CaCuP2 [Cmcm], (100) surface, 10.2 Å film | r2SCAN | avg. NN distance rNN 2.458 Å | film thickness (nucleus to nucleus) 8.342 Å | closest atom–atom distance 2.265 Å
trigonal Zr₂Ni₃CuGa₂(112̄0) surface [P3m1, no. 156], 8.2 Å film | r2SCAN | avg. NN distance rNN 2.459 Å | film thickness (nucleus to nucleus) 6.264 Å | closest atom–atom distance 2.352 Å
monoclinic PdNiSn₄(0 0 1) surface [P2₁/c, no. 14], 10.2 Å film | r2SCAN | avg. NN distance rNN 2.661 Å | film thickness (nucleus to nucleus) 8.820 Å | closest atom–atom distance 2.578 Å
BaZnP, (010) film, about 12 Å thick (on the ordered crystal's own axes), with Hg for the outermost Zn | PBEsol | avg. NN distance rNN 2.647 Å | separation of the outermost nuclei along the surface normal 12.88 Å | substituent–host nearest-neighbor distance in the film 3.313 Å
hexagonal LaMn₆Sn₄Ge₂(101̄1) surface [P6/mmm, no. 191], 4.1 Å film | PBEsol | avg. NN distance rNN 2.605 Å | film thickness (nucleus to nucleus) 3.350 Å | closest atom–atom distance 2.460 Å
hexagonal Hf₂Se(101̄0) surface [P6₃/mmc, no. 194], 11.8 Å film | r2SCAN | avg. NN distance rNN 2.703 Å | film thickness (nucleus to nucleus) 10.75 Å | closest atom–atom distance 2.632 Å
Pt3Si [Pnma], (100) surface, 13.8 Å film | r2SCAN | avg. NN distance rNN 2.357 Å | film thickness (nucleus to nucleus) 12.86 Å | closest atom–atom distance 2.265 Å
tetragonal CaAgF₄(1 0 1) surface [I4₁/a, no. 88], 9.9 Å film | r2SCAN | avg. NN distance rNN 2.122 Å | film thickness (nucleus to nucleus) 9.527 Å | closest atom–atom distance 1.965 Å